Calculations on Ir3CuAl4 (P2/m) with DFT (r2SCAN) yield a ρ of 11.42 g/cm³, an average nearest-neighbor distance ⟨dNN⟩ of 2.572 Å, a length of lattice vector a of 4.288 Å, a unit-cell parameter b of 2.919 Å, a length of lattice vector c of 8.807 Å and a lattice parameter β (conventional cell) of 99.42 degrees. With DFT (r2SCAN), we obtain for SrPtGe2 (R-3m) a ρ of 8.124 g/cm³, an average nearest-neighbor distance ⟨dNN⟩ of 2.721 Å, a length of lattice vector a of 4.232 Å, a length of lattice vector c of 16.92 Å and an average of the 6 shortest interatomic distances from the Sr site of 3.166 Å. With DFT (r2SCAN), we obtain for HfNbSi4C6 (Cm) a ρ of 5.356 g/cm³, an average nearest-neighbor distance ⟨dNN⟩ of 1.926 Å, a length of lattice vector a of 5.547 Å, a unit-cell parameter b of 9.793 Å, a length of lattice vector c of 5.540 Å and a lattice parameter β (conventional cell) of 110.1 degrees. Calculations on Na3NiO2 (P4_2/mnm) (alternating spin-up and spin-down (001) planes) with DFT-PBEsol yield a ρ of 2.888 g/cm³ and an average nearest-neighbor distance ⟨dNN⟩ of 2.052 Å. Experimentally, TiAl3 (I4/mmm) has a density of 3.369 g/cm³ (D0_22) and a = 3.846, c = 8.594 Å (D0_22). With DFT (r2SCAN), we obtain for D022 titanium trialuminide a ρ of 3.422 g/cm³, an average nearest-neighbor distance ⟨dNN⟩ of 2.704 Å, a length of lattice vector a of 3.824 Å, a length of lattice vector c of 8.551 Å and an average of the 12 shortest interatomic distances from the Ti site of 2.813 Å. Calculations on Ca2RuSbO6 (C2/m) with DFT (r2SCAN) yield a ρ of 5.505 g/cm³, an average nearest-neighbor distance ⟨dNN⟩ of 2.053 Å, a length of lattice vector a of 9.640 Å, a unit-cell parameter b of 5.495 Å, a length of lattice vector c of 5.542 Å and a lattice parameter β (conventional cell) of 124.9 degrees. With DFT (r2SCAN), we obtain for RuCuZn2 (Pm-3m) a ρ of 9.425 g/cm³, an average nearest-neighbor distance ⟨dNN⟩ of 2.545 Å and a length of lattice vector a of 5.927 Å. Calculations on AlGa3S4Br4 (Cm) with HSE06+D3 yield a ρ of 3.583 g/cm³, an average nearest-neighbor distance ⟨dNN⟩ of 2.273 Å, a length of lattice vector a of 10.58 Å, a unit-cell parameter b of 7.401 Å, a length of lattice vector c of 8.098 Å and a lattice parameter β (conventional cell) of 90.11 degrees. Calculations on Al5N3PBi (R3m) with DFT (r2SCAN) yield a ρ of 4.448 g/cm³, an average nearest-neighbor distance ⟨dNN⟩ of 2.077 Å, a length of lattice vector a of 3.195 Å, a length of lattice vector c of 52.82 Å and an average of the 4 shortest interatomic distances from the Bi site of 3.096 Å. Calculations on Ni2PdCuIn2 (P-6m2) with DFT (r2SCAN) yield a ρ of 9.604 g/cm³, an average nearest-neighbor distance ⟨dNN⟩ of 2.545 Å, a length of lattice vector a of 4.388 Å, a length of lattice vector c of 5.361 Å and an average of the 11 shortest interatomic distances from the Pd site of 2.756 Å. Calculations on CuClI (P-1) (P-1 ordering, 62% unlike pairs) with DFT-PBEsol yield a ρ of 4.599 g/cm³, an average nearest-neighbor distance ⟨dNN⟩ of 2.363 Å, a length of lattice vector a of 6.450 Å, a unit-cell parameter b of 7.036 Å and a length of lattice vector c of 8.110 Å. Calculations on Hf2O (P-3m1) with DFT (r2SCAN) yield a ρ of 13.62 g/cm³ and a length of lattice vector a of 3.197 Å. Calculations on BaPtCdGa2 (I-4m2) with DFT (r2SCAN) yield a ρ of 8.406 g/cm³, an average nearest-neighbor distance ⟨dNN⟩ of 2.829 Å, a length of lattice vector a of 4.602 Å, a length of lattice vector c of 10.90 Å and an average of the 4 shortest interatomic distances from the Cd site of 2.649 Å. Calculations on FeCu2Al4 (R3m) (R3m order with 50% unlike pairs) with DFT (r2SCAN) yield a ρ of 5.069 g/cm³ and an average nearest-neighbor distance ⟨dNN⟩ of 2.440 Å. Calculations on Zn2Hg2S3Te (R3m) with DFT (r2SCAN) yield a ρ of 6.263 g/cm³, an average nearest-neighbor distance ⟨dNN⟩ of 2.475 Å, a length of lattice vector a of 4.133 Å, a length of lattice vector c of 40.64 Å and a mean first-shell distance at the Zn site of 2.495 Å. Calculations on YPtPO (P4/nmm) with DFT-PBEsol yield a ρ of 8.757 g/cm³, an average nearest-neighbor distance ⟨dNN⟩ of 2.327 Å, a length of lattice vector a of 4.061 Å, a length of lattice vector c of 7.612 Å and an average of the 4 shortest interatomic distances from the Y site of 2.262 Å. Calculations on Mn2Fe2Al7 (C2/m) with DFT (r2SCAN) yield a ρ of 4.451 g/cm³, an average nearest-neighbor distance ⟨dNN⟩ of 2.479 Å, a length of lattice vector a of 6.299 Å, a unit-cell parameter b of 7.739 Å, a length of lattice vector c of 6.489 Å and a lattice parameter β (conventional cell) of 104.5 degrees. Calculations on RhCo3Ni2Ga6 (I4/mmm) with DFT-PBEsol yield a ρ of 9.413 g/cm³, an average nearest-neighbor distance ⟨dNN⟩ of 2.474 Å, a length of lattice vector a of 4.070 Å, a length of lattice vector c of 17.37 Å and a mean first-shell distance at the Ga site of 2.629 Å. Calculations on Li2Al2SiS6 (Cc) with hybrid DFT (HSE06) yield a ρ of 2.106 g/cm³, an average nearest-neighbor distance ⟨dNN⟩ of 2.235 Å, a length of lattice vector a of 11.62 Å, a unit-cell parameter b of 7.122 Å, a length of lattice vector c of 11.56 Å and a lattice parameter β (conventional cell) of 108.1 degrees. Calculations on chlorogermane (Cmc2_1) with HSE06+D3 yield a ρ of 2.174 g/cm³, an average nearest-neighbor distance ⟨dNN⟩ of 1.651 Å, a length of lattice vector a of 7.236 Å, a unit-cell parameter b of 5.590 Å, a length of lattice vector c of 8.393 Å and an average of the 3 shortest interatomic distances from the Ge site of 1.515 Å. Calculations on Eu2HgSeTe2 (I4/mmm) with DFT-PBEsol yield a ρ of 7.678 g/cm³, an average nearest-neighbor distance ⟨dNN⟩ of 3.010 Å, a length of lattice vector a of 4.371 Å, a length of lattice vector c of 18.98 Å and an average of the 6 shortest interatomic distances from the Eu site of 3.108 Å. Measurements on W2C (hexagonal close-packed, P63/mmc) find a density of 17.34 g/cm³ (X-ray density). With DFT (r2SCAN), we obtain for W2C (Pnma) a ρ of 16.85 g/cm³, an average nearest-neighbor distance ⟨dNN⟩ of 2.122 Å, a length of lattice vector a of 10.52 Å, a unit-cell parameter b of 3.049 Å, a length of lattice vector c of 4.667 Å and an average of the 3 shortest interatomic distances from the W site of 2.124 Å. Calculations on Au5NiSb (P4/mmm) with DFT (r2SCAN) yield a ρ of 14.78 g/cm³, an average nearest-neighbor distance ⟨dNN⟩ of 2.825 Å, a length of lattice vector a of 4.030 Å, a length of lattice vector c of 8.061 Å and an average of the 8 shortest interatomic distances from the Sb site of 2.886 Å. With hybrid DFT (HSE06), we obtain for LaCuF6 (R-3m) a ρ of 5.455 g/cm³, an average nearest-neighbor distance ⟨dNN⟩ of 1.964 Å, a length of lattice vector a of 7.021 Å, a length of lattice vector c of 6.770 Å and an average of the 12 shortest interatomic distances from the La site of 2.620 Å.